Calculated properties

With DFT-r2SCAN, we obtain for an O atom (bonded to 1 In, 2 Ga and 1 Zn; 3.01 Å from the defect) at an O vacancy with one H 2.7 Å away (charge -1; as H on metal; the missing O was bonded to 1 In and 3 Zn; the metals nearest to the vacant site are In at 1.4 Å, Zn at 2.2 Å, Zn at 2.4 Å, Zn at 3.0 Å and In at 3.2 Å) in amorphous InGaZnO₄ (remark: not checked against measurements; a learned potential made the glass; metals trap two of the electrons, and in HSE06 such forms are almost never as stable as charge +1; includes a lasting rearrangement of the glass; without the cell's charged background, about 0.2 eV higher per unit of positive charge; with the core hole its sign may differ) an initial-state contribution to the O 1s binding energy shift from the average over O atoms in the defect-free film of 0.32 eV and an initial-state O 1s core-level shift (CLS) from the same atom's binding energy in the pristine structure of -0.15 eV.
With DFT-r2SCAN, we obtain for an O atom (bonded to 1 Ga and 3 Zn; 3.06 Å from the defect) at an O vacancy holding one H (charge +1; as H on metal; the missing O was bonded to 1 Ga and 2 Zn; nearest metals Zn at 1.7 Å, Zn at 2.0 Å, Ga at 2.9 Å, Ga at 3.0 Å and Ga at 3.4 Å) in amorphous gallium zinc oxide with an atomic Ga:Zn ratio of 1:1 (remark: not checked against measurements; a learned potential made the glass; without the cell's charged background, about 0.2 eV higher per unit of positive charge; with the core hole its sign may differ) an initial-state contribution to the O 1s binding energy shift from the average over O atoms in the defect-free film of 0.07 eV and an initial-state O 1s core-level shift (CLS) from the same atom's binding energy in the pristine structure of -0.01 eV.
Calculations on an O atom (bonded to 1 In and 2 Ga; 3.08 Å from the defect) at an O vacancy (charge 0; the missing O was bonded to 3 Ga; nearest metals Ga at 1.4 Å, Ga at 1.6 Å, Ga at 2.3 Å, In at 3.2 Å and In at 3.7 Å) in amorphous indium gallium oxide with an atomic In:Ga ratio of 1:2 with DFT-r2SCAN (remark: not checked against measurements; a learned potential made the glass; includes a lasting rearrangement of the glass; with the core hole its sign may differ) yield an initial-state contribution to the O 1s binding energy shift from the average over O atoms in the defect-free film of 0.08 eV and an initial-state O 1s core-level shift (CLS) from the same atom's binding energy in the pristine structure of -0.09 eV.
With DFT-r2SCAN, we obtain for an O atom (bonded to 4 In; 3.78 Å from the defect) at interstitial H (charge -1; as a hydroxyl; nearest metals In at 2.5 Å, In at 2.6 Å, In at 2.7 Å, In at 2.9 Å and In at 3.0 Å) in amorphous In2O3 (remark: not checked against measurements; a learned potential made the glass; it may ionize in a larger cell; metals trap two of the electrons, and in HSE06 such forms are almost never as stable as charge +1; without the cell's charged background, about 0.2 eV higher per unit of positive charge; with the core hole its sign may differ) an initial-state contribution to the O 1s binding energy shift from the average over O atoms in the defect-free film of 0.41 eV and an initial-state O 1s core-level shift (CLS) from the same atom's binding energy in the pristine structure of 0.06 eV.